| crystal | space group | case | theory | remark | result |
|---|---|---|---|---|---|
| amorphous InGaZnO_x (In/Ga/Zn molar ratio 10/1/1) | - | O atom (bonded to 2 In, 1 Ga and 1 Zn; 2.75 Å from the defect) at an O vacancy holding one H (charge -1; as H on metal; the missing O was bonded to 2 In and 1 Ga; nearest metals In at 1.6 Å, In at 2.1 Å, Ga at 2.4 Å, Zn at 3.6 Å and In at 3.9 Å) | LAK on r²SCAN geometries | such values missed their lab check; a learned potential made the glass; it may ionize in a larger cell; metals trap two of the electrons, and in HSE06 such forms are almost never as stable as charge +1 | ¹⁷O quadrupole coupling constant (C_Q) 2.09 MHz |
| (101) surface of α-cristobalite SiO2 with 4.9 Q³ silanols/nm² | - | band of the O-H stretch of weakly hydrogen-bonded OH bonded to Si (the higher in wavenumber of 2 such; one mode per cell) at the reacting site before the step O-SiMe3* + AlMe2(OiPr) → O-AlMe(OiPr)* + SiMe4 (earlier: SiMe3(NMe2) binds at O-H and loses NMe2 as HNMe2), 1.6 nm² supercell | PBEsol | such values missed their lab check in r2SCAN+rVV10 | harmonic frequency 3601 1/cm |
| gas-phase abstraction pathway from SiH(CH3)3 + CF3 to Si(CH3)3 + CHF3 | - | - | ωB97X-D3(BJ) | - | r_C–H (new bond in product 2) 1.10 Å; C-H Mayer BO (bond formed, product 2) 0.99; Hirshfeld charge on C in the second product 0.21 e |
| the reaction MoO2(acac)2* → MoO(acac)2* + O* on Mo(111) | - | acac: acetylacetonate | harmonic transition-state theory on rev-vdW-DF2 | this method missed its lab check on barriers; only an estimate, as no saddle converged | log10 k_fwd (s⁻¹) at 200 °C 7.4; log10 k_fwd (s⁻¹) at 300 °C 8.4; log10 k_fwd (s⁻¹) at 400 °C 9.1; log10 of the reverse rate constant in s⁻¹ at 300 °C, per site at unit coverages 0.8; log10 of the reactive sticking coefficient at 300 °C 0.0 |
| amorphous InGaZnO_x (In/Ga/Zn molar ratio 1/4/1) | - | O atom (bonded to 2 Ga and 1 Zn; 3.32 Å from the defect) at interstitial H (charge -1; as a hydroxyl; nearest metals Ga at 2.5 Å, In at 2.7 Å, In at 2.8 Å, In at 3.2 Å and Ga at 3.2 Å) | r2SCAN | such values missed their lab check; a learned potential made the glass; metals trap two of the electrons, and in HSE06 such forms are almost never as stable as charge +1 | ¹⁷O quadrupole coupling constant (C_Q) 3.84 MHz; ηQ 0.59 |
| TiTaN2 | I41/amd | Cd on Ti's site, an ordered alloy | optB86b-vdW on r²SCAN geometries | not checked against measurements | defect formation energy of dissolved Cd, chemical potentials fixed by bulk Cd and bulk Ti 5.54 eV |
| dissociation of adsorbed SiH3CH3 into adsorbed CH3 and SiH3 on the Si-terminated (111) surface of C54 TiSi2 carrying 17.6 Ti atoms per nm² | - | 1.36 nm² surface supercell | RPBE//rev-vdW-DF2 | the barrier may be far too high, as the path may not begin at the reactant's lowest pose; the program warned about an electronic state; the path may rise further; only an estimate, as no saddle converged; further bonds break past the saddle | ETS relative to the gas-phase reactant 0.05 eV |
| amorphous InGaZnO_x (In/Ga/Zn molar ratio 1/3/2) | - | Ga atom (bonded to 4 O; 3.35 Å from the defect) at interstitial H (charge +1; as a hydroxyl; nearest metals Ga at 2.3 Å, Zn at 2.4 Å, Zn at 2.4 Å, Ga at 2.7 Å and Zn at 2.7 Å) | HSE06 on r²SCAN geometries | such values missed their lab check; a learned potential made the glass | ⁷¹Ga quadrupolar coupling constant C_Q 14.3 MHz |
| In dangling bond with two As and two O back-bonds close to the interface between Al2O3 and the In-terminated InAs(001) surface | - | 1.0 Å into the InAs from interface 1, the upper cation-terminated (001) face of InAs against Al2O3, total charge +1, reaction: In-H + H on an anion → bare In + H2 | HSE06 | one path at one site in one model; may include a change elsewhere in the stack; not checked against measurements | ETS − EFS 1.02 eV |
| polar Pca2₁ phase of HfO2 with 3.12 cat.% Ba and 6.25 cat.% Nb | - | at zero stress, one Hf29Nb2BaO64 SQS realization, spatially uniform switching, roles of polar and spacer layers exchanged | PBEsol | the same calculation in r2SCAN+rVV10 missed its lab check; another path to the same state is lower; real films switch at far lower fields | intrinsic Ec from the steepest slope of the path (forward) 13.8 MV/cm; Ec,int from the path's maximum slope, backward direction 11.2 MV/cm |
| gas-phase protolysis Mo((CH3)3CN)2Cl2 + HCOOH → Mo((CH3)3CN)2(HCOO)Cl + HCl | - | - | ωB97M-V//ωB97X-D3(BJ) | - | Eckart tunneling coefficient of the highest-lying transition state at 100 °C 1; Eckart tunneling coefficient of the highest-lying transition state at 200 °C 1; Eckart tunneling coefficient of the highest-lying transition state at 300 °C 1; Eckart tunneling coefficient of the highest-lying transition state at 400 °C 1 |
| the reaction W(CH3)6(g) + 6 H2O(g) → W(s) + 6 CO(g) + 15 H2(g) | - | - | ωB97M-V with measured sublimation enthalpies | this method missed its lab check | ΔH(298 K) of reaction 5.73 eV |
| the reaction AlClI* → AlI* + Cl* on Al-terminated NiAl(100) | - | - | rev-vdW-DF2 | - | transition-state Al–Cl bond length for the bond being broken 3.00 Å; TS imaginary mode frequency with a frozen slab (absolute value) 89 1/cm; total net Bader charge of the adsorbed species in the TS geometry -1.09 e; zero-point energy correction to the forward activation energy -0.01 eV |
| Be-doped rock-salt MgO (12 Be replacing Mg in 16 formula units) | - | most stable configuration found, fully relaxed, C2/m symmetry, pseudocubic a ≤ b ≤ c | LDA | the same calculation in PBEsol on the r2SCAN+rVV10 structure missed its lab check; the rock-salt cell is probably only metastable; the structure is a saddle, not a minimum | ε∞,aa 3.44; b-axis optical permittivity 3.44; high-frequency dielectric constant along c 3.48 |
| the reaction Co(Me-amd)2* → Co(CH3NC(CH2)NCH3)(Me-amd)* + H* on Si-terminated CoSi2(111) precovered with 16.1 Si per nm² | - | 1.49 nm² cell, Me-amd: N,N'-dimethylacetamidinate | rev-vdW-DF2 | - | transition-state C–H bond length for the bond being broken 1.79 Å; TS imaginary mode frequency with a frozen slab (absolute value) 729 1/cm; total net Bader charge of the adsorbed species in the TS geometry -1.97 e; zero-point energy correction to the forward activation energy -0.18 eV |
| cubic GaAs | - | rhodium on the gallium site (Rh_Ga), charge +2, atom: Ga with 4 As at 2.44 to 2.52 Å, 4.0 Å from the defect | PBEsol ΔSCF on r²SCAN geometries | such values missed their lab check, which had only other elements; one k-point can split like atoms by about 0.3 eV | Ga 2p XPS chemical shift relative to the defect-free host 0.30 eV |
| free-standing (-101) slab of monoclinic (P21/c) HfO2 with 8 cation layers | - | each surface carrying 3 added H2O per 35 Å² | r²SCAN+rVV10 | not checked against measurements | cation-plane spacing d(1–2), numbered from the outermost plane, mean of top and bottom 2.036 Å; cation-plane spacing d(2–3), numbered from the outermost plane, mean of top and bottom 1.988 Å; cation-plane spacing d(3–4), numbered from the outermost plane, mean of top and bottom 1.973 Å; cation-plane spacing d(4–5), numbered from the outermost plane, mean of top and bottom 1.983 Å |
| corundum (Al2O3) | - | carbon–calcium complex (C_Al–Ca_Al), charge -3, spin 1/2, about C1 symmetry, nucleus: Al with 6 O at 1.81 to 2.04 Å, 2.78 Å from the atom with the most spin | PBEsol on HSE06 geometries | - | ²⁷Al nuclear quadrupole coupling constant (NQCC) -3.20 MHz; net spin within the atom's Voronoi cell 0.013 electrons |
| 4H-SiC | - | beryllium on the carbon site (Be_C), 4H polytype, charge -1, C1 but nearly C3v symmetry, local vibrational mode: the only one, in a phonon gap | RPBE at r²SCAN's lattice | its lab check passed, but had no case like this | harmonic vibrational frequency 654 1/cm |
| amorphous ternary oxide containing indium and zinc in a mole ratio of 2 to 1 | - | Zn atom (bonded to 5 O; to 4 O without the defect; 2.88 Å from the defect) at interstitial H (charge -1; as a hydroxyl; nearest metals Zn at 2.4 Å, Zn at 2.7 Å, Zn at 2.7 Å, In at 2.8 Å and In at 2.9 Å) | r2SCAN | such values missed their lab check; a learned potential made the glass; it may ionize in a larger cell; metals trap two of the electrons, and in HSE06 such forms are almost never as stable as charge +1; includes a lasting rearrangement of the glass | ⁶⁷Zn quadrupole coupling C_Q (eQV_zz/h) 17.2 MHz; ηQ 0.34 |
| dissociation step O2(ad) → 2 O(ad) on tetragonal WSi2(112) with Si termination and 12.9 × 10¹⁴ preadsorbed O atoms per cm² | - | 1.24 nm² surface supercell | r²SCAN+rVV10//rev-vdW-DF2 | the same calculation in rev-vdW-DF2 missed its lab check on clean surfaces' barriers; the surface itself rearranges; the layer rearranges into a higher form than its reference, and a lower one may exist; may include a further rebuilding of the surface | transition-state energy relative to the separately adsorbed products 5.06 eV |
| amorphous ternary oxide containing indium and gallium in a mole ratio of 3 to 1 | - | O atom (bonded to 2 In and 1 Ga; 2.24 Å from the defect) at an O vacancy holding one H (charge +1; as H on metal; the missing O was bonded to 3 In and 1 Ga; nearest metals In at 2.0 Å, In at 2.1 Å, Ga at 2.1 Å, In at 2.7 Å and Ga at 3.7 Å) | r2SCAN | not checked against measurements; a learned potential made the glass; without the cell's charged background, about 0.2 eV higher per unit of positive charge; with the core hole its sign may differ | initial-state ΔBE(O 1s) vs. the O mean in the defect-free film 0.26 eV; initial-state oxygen 1s core-electron binding energy minus that of the same atom without the defect 0.32 eV |
| amorphous ternary oxide containing indium and gallium in a mole ratio of 1 to 5 | - | O atom (bonded to 3 Ga; 2.50 Å from the defect) at an O vacancy holding two H (charge +2; as one H on metal and a hydroxyl; the missing O was bonded to 3 Ga; nearest metals Ga at 1.8 Å, Ga at 2.1 Å, Ga at 2.1 Å, Ga at 3.1 Å and Ga at 3.6 Å) | r2SCAN | such values missed their lab check; a learned potential made the glass | ¹⁷O quadrupole coupling constant (C_Q) 5.15 MHz; ηQ 0.85 |
| Si/Ti-terminated TiSi(210) with one Si atom 5.0 Å below the surface replaced by Pt | - | axes b < c < a | BEEF-vdW on rescaled rev-vdW-DF2 geometries | the same calculation in rev-vdW-DF2 missed its lab check on pure metals | formation energy of substitutional Pt on the Si site (referenced to the elemental solids) 0.65 eV |